First-principles data

* β-Ge3N4, P63 starting geometry: DFT-PBEsol ΔE relative to I-43d -48.60 meV per atom
* beta-Si3N4, P63 starting geometry: PET-OMAD-S (machine-learned potential) ΔE relative to I-43d -80.62 meV per atom